DFT results

| Formula | Symmetry | Case | Functional | Remark | Result |
|---|---|---|---|---|---|
| aluminum nitride | - | complex formed by a H interstitial and an Al vacancy, charge -1, spin 1/2, about Cs symmetry, nucleus: Al with 4 N at 1.87 to 1.90 Å, 1.87 Å from the atom with the most spin | HSE | the isotropic part lacks core polarization | isotropic ²⁷Al hyperfine coupling a -27.9 MHz; axial ²⁷Al hyperfine coupling b (A∥ = a + 2b) 1.16 MHz |
| an O vacancy near the interface of amorphous Al2O3 on amorphous In3GaZn2O8 | - | 3.9 Å into the amorphous In3GaZn2O8 from interface 1, at a site bonded to 1 Ga + 2 In + 1 Zn | r²SCAN | one site in one model; one charge is only metastable; the glass itself may hold the carrier; not converged with the cell's size; a charge may be bound only by the small cell; the same calculation in HSE06 missed its lab check | transition level above valence band of amorphous In3GaZn2O8 (+1/0) 1.32 eV |
| insertion channel of the gas-phase SiCl2 + SiCl(CH3)3 reaction leading to CH3SiCl(CH3)SiCl2CH3 | - | - | ωB97M-V//ωB97X-D3(BJ) | - | Eckart tunneling factor at the highest transition state (100 °C) 1.1; Eckart tunneling factor at the highest transition state (200 °C) 1; Eckart tunneling factor at the highest transition state (300 °C) 1; Eckart tunneling factor at the highest transition state (400 °C) 1 |
| a-Al2O3 with a surface OH coverage of 7.2 per nm² | - | reaction Mo(cht)(CO)3 → Mo(cht)(CO)2* + CO (Mo(cht)(CO)3 = tricarbonyl(cycloheptatriene)molybdenum) at a full inhibitor layer of (dimethylamino)trimethylsilane (bound by SiMe3(NMe2) + H* → SiC3H9* + C2H7N; 2.7 per nm²), 1.11 nm² cell | HSE06-D3(BJ)//r2SCAN+rVV10 | not checked against measurements; a spectator ligand has slipped on or left its metal; one patch of a glass that a learned potential made; the slab has a lower form | transition-state energy (relative to the separated reactants) 1.40 eV; activation barrier (from the adsorbed state) 2.27 eV; shift of the transition-state energy by the inhibitor (inhibited less uninhibited surface, each at its best site) 1.13 eV; reaction energy (from the separated reactants to the adsorbed products) 1.14 eV; reaction energy (from the separated reactants to the separated products) 1.16 eV |
| indium(III) arsenide | - | Ar interstitial | r2SCAN+rVV10 with HSE06 band edges | a lower state may be missing; this method missed its lab check | only stable charge 0.00 e |
| otherwise hydrogen-covered germanium (001)-(2×1) surface | - | reaction AsH3(g) → AsH2* + H* (dissociative adsorption) at the two atoms of one dimer (bare Ge and bare Ge), 2.56 nm² cell | HSE06-D3(BJ)//r2SCAN+rVV10 with a ωB97M-V cluster correction | r2SCAN+rVV10 missed its lab check on barriers | activation barrier (from the adsorbed state) 0.96 eV; transition-state energy (relative to the separated reactants) 0.13 eV; reverse barrier 2.14 eV |
| AcOOH-mediated oxidation of the silicon model compound Si(OH)2F–SiH3 at its Si–Si bond in water | - | 3 further explicit waters, etchant at 1 mol/L, multistep oxidation | ωB97M-V/SMD//B3LYP-D4 | this method missed its lab check | Gibbs energy barrier at 25 °C (largest rise from the reactants or any minimum reached first) 64.8 kJ/mol; log10 of the Eyring rate per bond in s⁻¹ (25 °C, 1 mol/L of etchant) 1.4; log10 of the second-order Eyring rate constant per bond in L mol⁻¹ s⁻¹ (25 °C, dilute limit) 1.4 |
| bare ruthenium(0001) | - | reaction AlEt3 → AlEt2* + Et* (AlEt3 = triethylaluminium) at a full inhibitor layer of (dimethylamino)trimethylsilane (bound by SiMe3(NMe2) → SiC5H14N* + ½ H2; 1.9 per nm²), 1.57 nm² cell | optB88-vdW//r2SCAN+rVV10 | not checked against measurements; the inhibitors move aside, over an unknown barrier; the top may be a constrained point on the way into the layer | transition-state energy (relative to the separated reactants) -0.17 eV |
| reaction [VO2F2]⁻ + H2O ⇌ [VO2F2(OH)]²⁻ + H⁺ in aqueous solution | - | - | ωB97M-V/SMD//B3LYP-D4 with no outer waters and a literature proton hydration energy | this method missed its lab check; the method's mean absolute error on like measurements is 4.1 log units | pKa at 25 °C 15.1; standard Gibbs energy of reaction at 25 °C 86.0 kJ/mol |
| bare Ir(111) | - | C atom (bonded to 2 O and C) of intact adsorbed EtCOOH, coverage 0.98 per nm² | PBEsol ΔSCF on r2SCAN+rVV10 geometries | its lab check passed, but had no case like this | core-level C 1s binding energy (from the Fermi level, calibrated to one measured line) 287.50 eV |
| wurtzite-type Al0.75Sc0.25N with yttrium substituted on 16.7% of the cation sites | - | (0001) film at -3% biaxial strain, one quasi-random Al28Sc12Y8N48 cell, lowest unconstrained path found for polarization reversal in 48 formula units | r2SCAN+rVV10 | - | volume per cation site (at the transition state) 24.54 Å³; c/a ratio (at the transition state) 1.650; calculated band gap (at the transition state) 3.19 eV |
| otherwise clean silicon(001)-2×1, strained by +1.5% in-plane | - | reaction SiH2* → SiH* + H* (decomposition of an adsorbed fragment; the group's H moves to a surface Si atom that is two bonds from its site) bridging the two atoms of one dimer (Si and Si), 2.44 nm² cell | HSE06-D3(BJ)//r2SCAN+rVV10 | r2SCAN+rVV10 missed its lab check on barriers; the path was followed in a higher electronic state | activation barrier 1.36 eV; reverse barrier 1.22 eV |
| CH3CCH(ads) → CH2CCH(ads) + H(ads) on the Mo(111) surface | - | - | harmonic transition-state theory on rev-vdW-DF2 | this method missed its lab check on barriers | log10 of the forward rate constant in s⁻¹ (200 °C) 9.0; log10 of the forward rate constant in s⁻¹ (300 °C) 9.6; log10 of the forward rate constant in s⁻¹ (400 °C) 10.0; log10 of the backward rate constant in s⁻¹ (300 °C, per site at unit coverages) 5.4; log10 of the reaction probability per collision from the gas (300 °C) 0.0 |
| LiNbO3 | R3c | LiNbO3-type structure, in tension along [0001], other stresses relaxed | r²SCAN | this method missed its lab check; in r2SCAN an instability sets in before the peak | ideal tensile strength (first peak of the true stress) 26.0 GPa; ratio of the ideal strength to the Young's modulus 0.127 |
| gas-phase dissociative ionization e⁻ + PCl2(OtBu) → PCl(OtBu) + Cl⁺ + 2 e⁻ | - | - | PBE0-D3(BJ)//ωB97X-D3(BJ) | not checked against measurements | thermochemical threshold energy at 0 K 16.41 eV |
| gallium(III) arsenide | - | Ga vacancy, charge -3, no free-carrier scattering, 1e20 defects/cm³ | r2SCAN + T-matrix and Boltzmann transport | this method missed its lab check on dopants that give free carriers; the defect's scattering is probably a little low; the change in the bonds probably reaches beyond the atoms calculated; a lower structure may have been missed; this charge state may not be the stable one | reduction of the lattice thermal conductivity at 300 K 56 %; added thermal resistivity at 300 K 30 m K/kW |
| Ag_3 cluster adsorbed on W(110) | - | lowest form found, unreacted with the surface | r2SCAN+rVV10 | this method missed its lab check | binding energy per atom against isolated adatoms (positive if bound) 0.08 eV; energy to detach one atom as an isolated adatom 0.15 eV; energy per atom relative to the bulk metal -0.08 eV; binding energy per atom against free atoms (positive if bound) 3.25 eV |
| third transition state in the aqueous cleavage of the Si-H bond of Si(OSiH3)3-H (a cluster model of silicon's native oxide) by OH⁻ | - | 3 further explicit waters, etchant at 1 mol/L, associative path; at this point: 2 H transfers | ωB97M-V/SMD//B3LYP-D4 | - | intrinsic atomic orbital charge on the central Si 1.92 e; intrinsic atomic orbital charge on the leaving H -0.42 e |
| Cl interstitial in amorphous In-Ga-Zn-O (In:Ga:Zn = 1:1:4) | - | at a site where it rests at charge -1 as a chloride ion, with Cl bonded to Zn at 2.49 Å, Zn at 2.59 Å, Zn at 2.60 Å, Fermi level at the conduction band minimum, against ½Cl2 | HISS | a learned potential made the glass; not checked against measurements; one site in one model | formation energy (charge -1) -1.34 eV |
| low-density amorphous InGaZnO4 (5.24 g/cm³) | - | In atom (bonded to 5 O; 3.73 Å from the defect) at interstitial H (charge -1; as H on metal; nearest metals Zn at 1.7 Å, Zn at 1.8 Å, Zn at 3.5 Å, Ga at 3.6 Å and In at 3.7 Å) | LAK on r2SCAN geometries | such values missed their lab check, which had only other elements; a learned potential made the glass; usually not the lowest form at this charge; includes a lasting rearrangement of the glass | quadrupole coupling C_Q of ¹¹⁵In 215 MHz |
| amorphous phase of In-Ga-Zn-O with 3:1:1 cation stoichiometry | - | H atom (neighbours In at 1.80 Å (which has 5 O), In at 1.97 Å (5 O), Zn at 2.13 Å (4 O); nearest O at 2.37 and 2.45 Å) at an O vacancy holding one H (charge +1; as H on metal; the missing O was bonded to 2 In and 1 Zn; nearest metals In at 1.8 Å, Zn at 1.9 Å, In at 2.1 Å, In at 3.3 Å and Zn at 3.4 Å) | HSE06 on r2SCAN geometries | such values missed their lab check, which had only other elements; a learned potential made the glass; includes a lasting rearrangement of the glass | quadrupole coupling C_Q of ²H 0.054 MHz; field-gradient asymmetry η 0.28 |
| amorphous phase of In-Ga-Zn-O with 5:1:6 cation stoichiometry | - | Zn atom (bonded to 4 O at 1.91 to 2.18 Å), defect-free, quenched sample 1 | HSE06 on r2SCAN geometries | such values missed their lab check; a learned potential made the glass; the sign means little, as η is near 1 | quadrupole coupling C_Q of ⁶⁷Zn -23.6 MHz |
| gas-phase reaction Ga(allyl)Cl2 → GaCl2 + allyl | - | - | PBE0-D3(BJ) | - | shortest Ga-C distance to the leaving ligand in the reactant 1.953 Å; longest Ga-C distance to the leaving ligand in the reactant 3.715 Å; total Wiberg-Mayer bond order to the leaving ligand 0.92; relaxed force constant of the bond that breaks 226 N/m; Bader charge on the leaving ligand in the reactant -0.30 e; electronic dissociation energy to unrelaxed fragments 301 kJ/mol |
| antipolar o-phase (Pbca) of Hf0.5Zr0.5O2 in which N replaces 9.38% of the host anions and charge-balancing vacancies take up 4.69% of the O sublattice | - | stress-free, one quasi-random Hf16Zr16O55N6 cell | HSE06 on r2SCAN+rVV10 geometries | not checked against measurements | calculated band gap (counting any defect levels) 4.53 eV |
| orthorhombic titanium disilicide | Fddd | Mo at the Ti position | r²SCAN | not checked against measurements | solution energy (against bulk Mo and bulk Ti) 0.13 eV |
| AlFI3 adsorbed on the Al/Ir-terminated IrAl(110) surface | - | - | r2SCAN+rVV10//rev-vdW-DF2 | the same calculation in rev-vdW-DF2 missed its lab check; a bond is so stretched that an adsorbate may be little more than its pieces; some starts fell apart, so it may be short-lived | formation energy (against Al(s), HF(g), HI(g) and H2(g)) -8.22 eV |
| reaction H2* → 2 H* on Al/Sc-terminated Al3Sc(111) precovered with 13.8 N per nm² | - | 1.16 nm² cell | harmonic transition-state theory on r2SCAN+rVV10//rev-vdW-DF2 | the same calculation in rev-vdW-DF2 missed its lab check on clean surfaces' barriers; the surface itself rearranges; the layer rearranges into a lower form than its reference; counts from the reactant's rearranged layer; the layer is metastable | log10 of the forward rate constant in s⁻¹ (200 °C) 4.3; log10 of the forward rate constant in s⁻¹ (300 °C) 5.3; log10 of the forward rate constant in s⁻¹ (400 °C) 6.0; log10 of the backward rate constant in s⁻¹ (300 °C, per site at unit coverages) -8.5 |
| wurtzite-type AlN with scandium substituted on 33.3% of the cation sites | - | stress-free, one quasi-random Al32Sc16N48 cell, uniform polarization reversal through the layered hexagonal structure | GGA-PBEsol | - | spontaneous polarization (half the charge switched along c) 108.4 μC/cm² |
| a shorted capacitor of wurtzite AlN (0001) between O-ended RuO2(100) electrodes | - | 8 cation planes thick, rutile RuO2 strained to fit the film, single domain | PBEsol on r2SCAN+rVV10 geometries | not checked against measurements; an electrode reconstructed; an interface reacted | out-of-plane electric field in the film (negative if it opposes the polarization) -7.6 MV/cm |
| α-cristobalite SiO2(101) with 4.9 Q³ silanols/nm² | - | Al atom (in C2H7AlN; bonded to N and C, and to 2 O of the surface) of the adsorbed product of the step O-AlEt2* + NH3 → O-AlEt(NH2)* + C2H6 (earlier: AlEt3 monomer binds at O-H and loses Et as C2H6), coverage 0.61 per nm² | PBEsol ΔSCF on r2SCAN+rVV10 geometries | its lab check passed, but had no case like this; its calibration, in a metal, may not carry over; the product may have lower forms | core-level Al 2p3/2 binding energy (from the vacuum level of the adsorbate-free surface, calibrated to one measured line) 79.20 eV |
| AlMe3 adsorbed on bare θ-TaN(0001), ending in Ta | - | coverage 1.12 per nm², intact | r2SCAN+rVV10 | the surface is metastable, as it has a lower form; at best metastable, as a reacted form is lower in r2SCAN+rVV10; some Bader basins are ill defined | net Bader charge on the adsorbate -0.57 e |
| polar α-In2Se3-type monolayer Ga2S3 covered with a monolayer of PtS2 | - | 1×1 on 1×1 cells, the polar layer strained to fit, as the polar layer's dipole switches from away from PtS2 to toward it | r2SCAN+rVV10 | not checked against measurements | change in energy 0.71 meV/Å²; change in the electrostatic potential step (vacuum above minus below) 3.216 V; change in the conduction band offset (PtS2's edge minus the polar layer's) -1.561 eV; change in the mean electrostatic potential at PtS2's atoms relative to the polar layer's 1.577 V |